Computed values

crystal; symmetry; method; remark; highest optical phonon frequency at Γ [cm⁻¹]
Sc₃Ti₃In₂; Amm2, orthorhombic; PET-OMat-S (machine-learned potential); without LO-TO splitting; 250